monoclinic HfO2 (P21/c), In on Hf's site next to N on O's site, charge +3, spin 1/2, on the O site with 3 Hf at a mean 2.08 Å, about C1 symmetry, nucleus: O with 4 Hf at 2.11 to 2.26 Å, 2.52 Å from the atom with the most spin by DFT-HSE06 → p-orbital spin population in the atom's PAW sphere 0.014 electrons
h-boron nitride, magnesium–boron complex (MgB–BN), at the measured lattice, charge 0, spin 1/2, about C1 symmetry, nucleus: N with 3 B at 1.44 to 1.45 Å, 3.15 Å from the atom with the most spin, mean of 2 alike by DFT-HSE06 → p-orbital spin population in the atom's PAW sphere 0.013 electrons